First-principles data

PbPd5Si in R3m, rhombohedral was studied in SevenNet-l3i5 (machine-learned potential) (remark: without LO-TO splitting), where its ω_max(Γ) equals 317 1/cm.